Relaxed structures from a DFT study of these cases, among others:
- the reaction NH2(surface) + HF(g) → F(surface) + NH3(g) on AlN(0001), with NH2 on three in four of the top Al atoms and NH3 on the rest, after replacing 1.0 NH2 per nm² by F
- the reaction NH2(surface) + 1/2 F2(g) → F(surface) + 1/2 N2(g) + H2(g) on AlN(0001), with NH2 on three in four of the top Al atoms and NH3 on the rest, after replacing 1.0 NH2 per nm² by F
- the reaction NH2(surface) + HF(g) → F(surface) + NH3(g) on AlN(0001), with NH2 on three in four of the top Al atoms and NH3 on the rest, after replacing 3.0 NH2 per nm² by F
- the reaction NH2(surface) + 1/2 F2(g) → F(surface) + 1/2 N2(g) + H2(g) on AlN(0001), with NH2 on three in four of the top Al atoms and NH3 on the rest, after replacing 3.0 NH2 per nm² by F
- the removal of one surface atom as AlF3(g) on AlN(0001), with NH2 on three in four of the top Al atoms and NH3 on the rest, after replacing 3.0 NH2 per nm² by F
- the reaction NH2(surface) + HF(g) → F(surface) + NH3(g) on AlN(0001), with NH2 on three in four of the top Al atoms and NH3 on the rest, after replacing 6.0 NH2 per nm² by F
- the reaction NH2(surface) + 1/2 F2(g) → F(surface) + 1/2 N2(g) + H2(g) on AlN(0001), with NH2 on three in four of the top Al atoms and NH3 on the rest, after replacing 6.0 NH2 per nm² by F
- the removal of one surface atom as AlF3(g) on AlN(0001), with NH2 on three in four of the top Al atoms and NH3 on the rest, after replacing 6.0 NH2 per nm² by F

They can include metastable forms and reference structures, such as a clean host or a free molecule. Learned potentials proposed many of the starting structures, and made any amorphous part.

The surface at one coverage (Al48FH34N59), relaxed in r2SCAN+rVV10 with the first 57 atoms held:
142
Lattice="10.7517 0 0 -5.3759 9.3113 0 0 0 31" pbc="T T F"
H 1.787 0.009 2
H -0.886 1.552 2
H 1.786 3.095 2
H 7.163 3.113 2
H 4.49 4.656 2
H 1.787 6.216 2
H 7.163 6.199 2
H -0.885 7.759 2
H 1.787 9.303 2
N 7.169 0.002 3.022
N 4.48 1.552 3.023
N 9.854 1.552 3.022
N 1.793 3.106 3.022
N 7.169 3.103 3.022
N -0.896 4.656 3.023
N 4.478 4.656 3.022
N -3.583 6.209 3.023
N 1.793 6.206 3.022
N -0.897 7.76 3.023
N 4.48 7.759 3.023
N -3.583 9.31 3.023
Al 3.621 0.063 3.587
Al 0.896 1.552 3.617
Al 6.199 1.552 3.587
Al 3.62 3.041 3.587
Al -1.755 3.167 3.587
Al 0.823 4.656 3.587
Al 6.272 4.656 3.617
Al -1.755 6.144 3.587
Al 3.62 6.271 3.587
Al 0.896 7.76 3.617
Al 6.199 7.759 3.587
Al 3.621 9.248 3.587
N 3.584 0 5.482
N 8.96 0 5.482
N 0.896 1.552 5.482
N 6.272 1.552 5.482
N -1.792 3.104 5.482
N 3.584 3.104 5.482
N 0.896 4.656 5.482
N 6.272 4.656 5.482
N -1.792 6.207 5.482
N 3.584 6.207 5.482
N -4.48 7.759 5.482
N 0.896 7.759 5.482
Al 1.792 0 6.07
Al 7.168 0 6.07
Al -0.896 1.552 6.07
Al 4.48 1.552 6.07
Al 1.792 3.104 6.07
Al 7.168 3.104 6.07
Al -0.896 4.656 6.07
Al 4.48 4.656 6.07
Al -3.584 6.207 6.07
Al 1.792 6.207 6.07
Al -0.896 7.759 6.07
Al 4.48 7.759 6.07
N 1.788 0.004 7.949
N 4.483 4.655 7.947
N 7.167 6.204 7.946
N -0.893 1.55 7.952
N 4.479 1.551 7.955
N 1.787 3.101 7.95
N 7.167 3.107 7.953
N -0.894 4.656 7.958
N 1.793 6.213 7.952
N -0.889 7.758 7.95
N 4.478 7.759 7.959
N 1.789 9.309 7.953
Al 8.955 0.004 8.571
Al 0.894 1.552 8.585
Al 6.272 1.55 8.561
Al -1.789 3.1 8.561
Al 3.579 3.108 8.56
Al 0.904 4.659 8.567
Al 6.269 4.659 8.573
Al -1.794 6.212 8.563
Al 3.584 6.201 8.568
Al -4.474 7.758 8.561
Al 0.898 7.76 8.589
Al -1.796 9.304 8.559
N 6.267 1.56 10.449
N -1.792 3.103 10.45
N 3.577 3.108 10.436
N 0.905 4.666 10.449
N -1.794 6.211 10.442
N -4.47 7.752 10.438
N -1.796 9.303 10.436
N 8.951 0.001 10.456
N 0.89 1.552 10.465
N 6.271 4.653 10.451
N 3.592 6.197 10.453
N 0.901 7.764 10.471
Al 4.463 1.55 10.979
Al 7.168 3.11 11.016
Al -0.892 4.662 10.983
Al 4.49 7.759 10.983
Al 7.158 0.009 11.095
Al 9.855 1.546 11.098
Al 1.785 3.103 11.08
Al 4.483 4.648 11.085
Al 1.804 6.22 11.089
Al 7.168 6.198 11.086
Al -0.896 7.757 11.079
Al -3.585 9.309 11.076
F 7.161 3.109 12.737
N 1.838 0.03 12.935
N 7.009 0.146 12.934
N 4.377 1.529 12.913
N 9.893 1.471 12.948
N 1.709 3.15 12.938
N 4.494 4.525 12.935
N -0.815 4.682 12.925
N 7.153 6.214 12.939
N 1.926 6.34 12.94
N -0.854 7.679 12.938
N 4.505 7.771 12.918
H 3.511 1.016 13.179
H 0.064 4.198 13.202
H -0.791 5.676 13.221
H 3.629 7.309 13.225
H 5.339 7.264 13.249
H 4.533 8.753 13.236
H 0.985 0.453 13.295
H 5.197 1.033 13.28
H 7.199 1.062 13.321
H 4.335 2.49 13.271
H 2.538 3.621 13.299
H -1.613 4.216 13.348
H 5.379 4.247 13.338
H -0.063 8.244 13.25
H -3.548 8.406 13.335
H 9.003 1.564 13.416
H -0.227 2.123 13.398
H 1.752 2.229 13.362
H 6.885 5.343 13.376
H 2.06 5.461 13.425
H -2.736 6.495 13.388
H 1.102 6.745 13.37
H -1.648 8.105 13.404
H 4.135 5.275 13.507
H 2.058 8.765 13.536

The surface at one coverage (Al48F3H30N57), relaxed in r2SCAN+rVV10 with the first 57 atoms held:
138
Lattice="10.7517 0 0 -5.3759 9.3113 0 0 0 31" pbc="T T F"
H 1.787 0.009 2
H -0.886 1.552 2
H 1.786 3.095 2
H 7.163 3.113 2
H 4.49 4.656 2
H 1.787 6.216 2
H 7.163 6.199 2
H -0.885 7.759 2
H 1.787 9.303 2
N 7.169 0.002 3.022
N 4.48 1.552 3.023
N 9.854 1.552 3.022
N 1.793 3.106 3.022
N 7.169 3.103 3.022
N -0.896 4.656 3.023
N 4.478 4.656 3.022
N -3.583 6.209 3.023
N 1.793 6.206 3.022
N -0.897 7.76 3.023
N 4.48 7.759 3.023
N -3.583 9.31 3.023
Al 3.621 0.063 3.587
Al 0.896 1.552 3.617
Al 6.199 1.552 3.587
Al 3.62 3.041 3.587
Al -1.755 3.167 3.587
Al 0.823 4.656 3.587
Al 6.272 4.656 3.617
Al -1.755 6.144 3.587
Al 3.62 6.271 3.587
Al 0.896 7.76 3.617
Al 6.199 7.759 3.587
Al 3.621 9.248 3.587
N 3.584 0 5.482
N 8.96 0 5.482
N 0.896 1.552 5.482
N 6.272 1.552 5.482
N -1.792 3.104 5.482
N 3.584 3.104 5.482
N 0.896 4.656 5.482
N 6.272 4.656 5.482
N -1.792 6.207 5.482
N 3.584 6.207 5.482
N -4.48 7.759 5.482
N 0.896 7.759 5.482
Al 1.792 0 6.07
Al 7.168 0 6.07
Al -0.896 1.552 6.07
Al 4.48 1.552 6.07
Al 1.792 3.104 6.07
Al 7.168 3.104 6.07
Al -0.896 4.656 6.07
Al 4.48 4.656 6.07
Al -3.584 6.207 6.07
Al 1.792 6.207 6.07
Al -0.896 7.759 6.07
Al 4.48 7.759 6.07
N -0.893 1.55 7.95
N 7.168 3.107 7.949
N 7.165 6.205 7.947
N 1.791 0.005 7.953
N 4.48 1.552 7.953
N 1.785 3.102 7.951
N -0.893 4.657 7.959
N 4.481 4.656 7.95
N 1.792 6.211 7.954
N -0.891 7.757 7.951
N 4.481 7.761 7.957
N 1.788 9.304 7.951
Al 8.955 0.003 8.57
Al 6.276 1.549 8.555
Al 0.892 1.554 8.584
Al -1.789 3.1 8.561
Al 3.576 3.105 8.555
Al 0.903 4.659 8.577
Al 6.272 4.657 8.569
Al -1.797 6.211 8.569
Al 3.583 6.209 8.568
Al -4.475 7.758 8.565
Al 0.896 7.756 8.593
Al -1.789 9.305 8.56
N 8.95 0.002 10.448
N 6.272 1.557 10.434
N 3.576 3.104 10.434
N 8.958 3.1 10.443
N 6.266 4.648 10.447
N -1.803 6.207 10.449
N -4.466 7.761 10.447
N -1.784 9.309 10.444
N 0.894 1.549 10.465
N 0.903 4.66 10.463
N 3.598 6.206 10.454
N 0.894 7.754 10.473
Al 1.8 0.001 11.028
Al 4.479 1.557 10.975
Al 7.168 3.103 11.02
Al 4.48 4.647 11.023
Al -0.899 4.655 10.993
Al 4.489 7.77 11.008
Al 7.158 0.002 11.09
Al 9.854 1.546 11.101
Al 1.788 3.1 11.1
Al 1.807 6.217 11.105
Al 7.16 6.194 11.101
Al -0.896 7.747 11.093
F 1.891 0.005 12.736
F 7.182 3.046 12.728
F 4.442 4.559 12.73
N 6.986 0.066 12.931
N 9.875 1.457 12.94
N 4.562 1.56 12.919
N 1.733 3.054 12.948
N -0.876 4.666 12.933
N 6.998 6.105 12.92
N 1.98 6.313 12.937
N -0.91 7.62 12.944
N 4.582 7.825 12.928
H 5.405 0.983 13.164
H -0.864 5.667 13.22
H 5.424 7.296 13.22
H 4.632 8.823 13.218
H 3.734 1.138 13.33
H 1.787 2.121 13.342
H 4.674 2.505 13.286
H -1.706 4.223 13.319
H -0.03 4.167 13.252
H 6.644 5.245 13.319
H 3.736 7.393 13.313
H 7.477 0.806 13.412
H 9.057 1.818 13.414
H -0.081 1.897 13.383
H 2.416 3.617 13.437
H 2.585 5.625 13.367
H -1.771 7.954 13.365
H -0.167 8.167 13.369
H 1.882 8.502 13.371
H 1.151 6.398 13.511
H -3.112 6.526 13.574

The surface at one coverage (Al48F6H24N54), relaxed in r2SCAN+rVV10 with the first 57 atoms held:
132
Lattice="10.7517 0 0 -5.3759 9.3113 0 0 0 31" pbc="T T F"
H 1.787 0.009 2
H -0.886 1.552 2
H 1.786 3.095 2
H 7.163 3.113 2
H 4.49 4.656 2
H 1.787 6.216 2
H 7.163 6.199 2
H -0.885 7.759 2
H 1.787 9.303 2
N 7.169 0.002 3.022
N 4.48 1.552 3.023
N 9.854 1.552 3.022
N 1.793 3.106 3.022
N 7.169 3.103 3.022
N -0.896 4.656 3.023
N 4.478 4.656 3.022
N -3.583 6.209 3.023
N 1.793 6.206 3.022
N -0.897 7.76 3.023
N 4.48 7.759 3.023
N -3.583 9.31 3.023
Al 3.621 0.063 3.587
Al 0.896 1.552 3.617
Al 6.199 1.552 3.587
Al 3.62 3.041 3.587
Al -1.755 3.167 3.587
Al 0.823 4.656 3.587
Al 6.272 4.656 3.617
Al -1.755 6.144 3.587
Al 3.62 6.271 3.587
Al 0.896 7.76 3.617
Al 6.199 7.759 3.587
Al 3.621 9.248 3.587
N 3.584 0 5.482
N 8.96 0 5.482
N 0.896 1.552 5.482
N 6.272 1.552 5.482
N -1.792 3.104 5.482
N 3.584 3.104 5.482
N 0.896 4.656 5.482
N 6.272 4.656 5.482
N -1.792 6.207 5.482
N 3.584 6.207 5.482
N -4.48 7.759 5.482
N 0.896 7.759 5.482
Al 1.792 0 6.07
Al 7.168 0 6.07
Al -0.896 1.552 6.07
Al 4.48 1.552 6.07
Al 1.792 3.104 6.07
Al 7.168 3.104 6.07
Al -0.896 4.656 6.07
Al 4.48 4.656 6.07
Al -3.584 6.207 6.07
Al 1.792 6.207 6.07
Al -0.896 7.759 6.07
Al 4.48 7.759 6.07
N 1.789 0.003 7.948
N 7.165 3.106 7.948
N 1.789 6.21 7.948
N -0.894 1.553 7.952
N 4.48 1.552 7.955
N 1.792 3.1 7.952
N -0.895 4.656 7.955
N 4.482 4.657 7.952
N 7.168 6.204 7.952
N -0.894 7.761 7.952
N 4.48 7.76 7.955
N 1.792 9.307 7.952
Al 3.578 0 8.566
Al 8.961 0.002 8.563
Al 0.896 1.55 8.578
Al 6.276 1.553 8.567
Al 3.585 3.106 8.563
Al 8.954 3.104 8.566
Al 0.9 4.656 8.567
Al 6.272 4.653 8.578
Al -1.791 6.209 8.563
Al 3.578 6.208 8.566
Al -4.476 7.76 8.567
Al 0.896 7.757 8.578
N 3.576 0.004 10.447
N 6.275 1.549 10.447
N 8.952 3.107 10.447
N 0.9 4.652 10.447
N 3.576 6.211 10.447
N -4.476 7.756 10.447
N 8.964 0.003 10.451
N 0.892 1.554 10.454
N 3.588 3.107 10.451
N 6.268 4.658 10.454
N -1.788 6.21 10.451
N 0.892 7.762 10.454
Al 4.48 1.549 11.006
Al -0.897 1.562 11.046
Al 1.792 3.102 11.042
Al -0.896 4.652 11.006
Al 4.479 4.666 11.046
Al -3.584 6.206 11.042
Al -0.897 7.769 11.046
Al 4.48 7.756 11.006
Al 1.792 9.31 11.042
Al 1.784 0.006 11.108
Al 7.159 3.11 11.108
Al 1.784 6.214 11.108
F -0.932 1.631 12.737
F 1.823 3.102 12.736
F 4.443 4.735 12.738
F -3.553 6.205 12.736
F -0.932 7.838 12.737
F 1.823 9.309 12.736
N 4.553 1.615 12.941
N 7.011 3.096 12.93
N -0.823 4.72 12.941
N 1.636 6.2 12.93
N 4.553 7.823 12.941
N -3.74 9.304 12.93
H 5.43 2.161 13.163
H 0.055 5.265 13.163
H 5.43 8.368 13.163
H 3.748 2.098 13.337
H -1.627 5.204 13.336
H 3.749 8.307 13.337
H 4.619 0.685 13.352
H 1.48 0.869 13.413
H -0.759 3.789 13.353
H 6.857 3.972 13.413
H 4.618 6.893 13.352
H 1.48 7.076 13.413
H 7.638 2.512 13.47
H 2.263 5.617 13.47
H -3.113 8.721 13.47

The surface at one coverage (Al48F9H18N51), relaxed in r2SCAN+rVV10 with the first 57 atoms held:
126
Lattice="10.7517 0 0 -5.3759 9.3113 0 0 0 31" pbc="T T F"
H 1.787 0.009 2
H -0.886 1.552 2
H 1.786 3.095 2
H 7.163 3.113 2
H 4.49 4.656 2
H 1.787 6.216 2
H 7.163 6.199 2
H -0.885 7.759 2
H 1.787 9.303 2
N 7.169 0.002 3.022
N 4.48 1.552 3.023
N 9.854 1.552 3.022
N 1.793 3.106 3.022
N 7.169 3.103 3.022
N -0.896 4.656 3.023
N 4.478 4.656 3.022
N -3.583 6.209 3.023
N 1.793 6.206 3.022
N -0.897 7.76 3.023
N 4.48 7.759 3.023
N -3.583 9.31 3.023
Al 3.621 0.063 3.587
Al 0.896 1.552 3.617
Al 6.199 1.552 3.587
Al 3.62 3.041 3.587
Al -1.755 3.167 3.587
Al 0.823 4.656 3.587
Al 6.272 4.656 3.617
Al -1.755 6.144 3.587
Al 3.62 6.271 3.587
Al 0.896 7.76 3.617
Al 6.199 7.759 3.587
Al 3.621 9.248 3.587
N 3.584 0 5.482
N 8.96 0 5.482
N 0.896 1.552 5.482
N 6.272 1.552 5.482
N -1.792 3.104 5.482
N 3.584 3.104 5.482
N 0.896 4.656 5.482
N 6.272 4.656 5.482
N -1.792 6.207 5.482
N 3.584 6.207 5.482
N -4.48 7.759 5.482
N 0.896 7.759 5.482
Al 1.792 0 6.07
Al 7.168 0 6.07
Al -0.896 1.552 6.07
Al 4.48 1.552 6.07
Al 1.792 3.104 6.07
Al 7.168 3.104 6.07
Al -0.896 4.656 6.07
Al 4.48 4.656 6.07
Al -3.584 6.207 6.07
Al 1.792 6.207 6.07
Al -0.896 7.759 6.07
Al 4.48 7.759 6.07
N 1.79 0.001 7.951
N -0.894 1.554 7.951
N 4.48 1.552 7.955
N 1.793 3.102 7.951
N 7.165 3.104 7.951
N -0.896 4.656 7.955
N 4.481 4.657 7.951
N -3.583 6.205 7.951
N 1.79 6.208 7.951
N -0.894 7.761 7.951
N 4.48 7.759 7.955
N 1.793 9.309 7.951
Al 3.581 0.001 8.567
Al 8.961 0.002 8.567
Al 6.273 1.55 8.567
Al 0.896 1.552 8.572
Al 3.586 3.106 8.567
Al 8.957 3.104 8.567
Al 0.897 4.653 8.567
Al 6.272 4.656 8.572
Al -1.79 6.209 8.567
Al 3.581 6.208 8.567
Al -4.479 7.757 8.567
Al 0.896 7.759 8.572
N 0.896 1.552 10.442
N 6.272 4.656 10.442
N 0.896 7.759 10.442
N 3.579 0.005 10.453
N 8.966 0.001 10.452
N 6.27 1.545 10.453
N 3.591 3.105 10.452
N 8.955 3.109 10.453
N 0.894 4.649 10.453
N -1.785 6.209 10.452
N 3.579 6.213 10.453
N 6.27 7.753 10.453
Al 4.48 1.552 11.019
Al -0.896 4.656 11.019
Al 4.48 7.76 11.019
Al 1.785 0.001 11.058
Al -0.891 1.557 11.058
Al 1.794 3.097 11.058
Al 7.161 3.105 11.059
Al 4.485 4.661 11.058
Al 1.785 6.209 11.058
Al 7.17 6.201 11.058
Al -0.891 7.765 11.058
Al 1.794 9.305 11.058
F -0.889 1.608 12.736
F 1.84 3.07 12.736
F 7.115 3.081 12.736
F 4.486 4.713 12.736
F -3.536 6.173 12.736
F 1.739 6.185 12.736
F -0.89 7.816 12.736
F -3.636 9.288 12.736
F 1.839 9.277 12.736
N 4.478 1.552 12.972
N -0.898 4.658 12.971
N 4.478 7.76 12.972
H 4.483 0.596 13.335
H 3.645 2.026 13.332
H 5.303 2.036 13.336
H -0.883 3.702 13.336
H -1.735 5.124 13.332
H -0.077 5.151 13.335
H 4.487 6.803 13.335
H 3.643 8.23 13.333
H 5.301 8.247 13.336

The surface at one coverage (Al48F9H18N51), relaxed in r2SCAN+rVV10 with the first 57 atoms held:
126
Lattice="10.7517 0 0 -5.3759 9.3113 0 0 0 31" pbc="T T F"
H 1.787 0.009 2
H -0.886 1.552 2
H 1.786 3.095 2
H 7.163 3.113 2
H 4.49 4.656 2
H 1.787 6.216 2
H 7.163 6.199 2
H -0.885 7.759 2
H 1.787 9.303 2
N 7.169 0.002 3.022
N 4.48 1.552 3.023
N 9.854 1.552 3.022
N 1.793 3.106 3.022
N 7.169 3.103 3.022
N -0.896 4.656 3.023
N 4.478 4.656 3.022
N -3.583 6.209 3.023
N 1.793 6.206 3.022
N -0.897 7.76 3.023
N 4.48 7.759 3.023
N -3.583 9.31 3.023
Al 3.621 0.063 3.587
Al 0.896 1.552 3.617
Al 6.199 1.552 3.587
Al 3.62 3.041 3.587
Al -1.755 3.167 3.587
Al 0.823 4.656 3.587
Al 6.272 4.656 3.617
Al -1.755 6.144 3.587
Al 3.62 6.271 3.587
Al 0.896 7.76 3.617
Al 6.199 7.759 3.587
Al 3.621 9.248 3.587
N 3.584 0 5.482
N 8.96 0 5.482
N 0.896 1.552 5.482
N 6.272 1.552 5.482
N -1.792 3.104 5.482
N 3.584 3.104 5.482
N 0.896 4.656 5.482
N 6.272 4.656 5.482
N -1.792 6.207 5.482
N 3.584 6.207 5.482
N -4.48 7.759 5.482
N 0.896 7.759 5.482
Al 1.792 0 6.07
Al 7.168 0 6.07
Al -0.896 1.552 6.07
Al 4.48 1.552 6.07
Al 1.792 3.104 6.07
Al 7.168 3.104 6.07
Al -0.896 4.656 6.07
Al 4.48 4.656 6.07
Al -3.584 6.207 6.07
Al 1.792 6.207 6.07
Al -0.896 7.759 6.07
Al 4.48 7.759 6.07
N 1.789 0.004 7.951
N -0.894 1.55 7.951
N 4.482 1.552 7.953
N 1.791 3.101 7.954
N 7.165 3.108 7.951
N -0.894 4.656 7.953
N 4.482 4.654 7.951
N 1.789 6.212 7.951
N 7.166 6.205 7.954
N -0.894 7.757 7.951
N 4.482 7.76 7.953
N 1.79 9.309 7.954
Al 3.584 0 8.566
Al 0.893 1.552 8.575
Al 6.273 1.554 8.567
Al -1.792 3.104 8.566
Al 3.585 3.101 8.567
Al 0.897 4.658 8.568
Al 6.269 4.656 8.575
Al -1.791 6.205 8.567
Al 3.584 6.208 8.566
Al -4.479 7.762 8.568
Al 0.893 7.76 8.575
Al 3.585 9.309 8.567
N 3.584 0 10.439
N -1.792 3.103 10.439
N 3.584 6.207 10.439
N 0.892 1.558 10.458
N 6.28 1.553 10.453
N 3.581 3.098 10.453
N 0.904 4.656 10.453
N 6.268 4.662 10.458
N -1.795 6.201 10.453
N -4.472 7.76 10.453
N 0.892 7.765 10.458
N 3.581 9.305 10.453
Al 7.168 0.001 11.022
Al 1.793 3.105 11.022
Al -3.583 6.208 11.022
Al 1.798 0.005 11.059
Al 4.482 1.545 11.056
Al 9.848 1.554 11.059
Al 7.173 3.109 11.059
Al -0.894 4.649 11.056
Al 4.472 4.657 11.059
Al 1.798 6.212 11.059
Al -0.904 7.761 11.059
Al 4.482 7.752 11.056
F 1.8 0.054 12.738
F 4.526 1.518 12.735
F 9.798 1.529 12.738
F 7.176 3.157 12.738
F -0.851 4.62 12.735
F 4.423 4.632 12.738
F 1.8 6.261 12.738
F -0.952 7.736 12.738
F 4.526 7.725 12.735
N 7.17 0.004 12.975
N 1.796 3.108 12.975
N -3.582 6.21 12.975
H 6.341 0.481 13.338
H 7.998 0.486 13.335
H 1.802 2.152 13.341
H 0.966 3.584 13.339
H 2.624 3.592 13.334
H 7.174 5.254 13.34
H -2.754 6.693 13.336
H 6.34 6.687 13.339
H 1.798 8.359 13.341
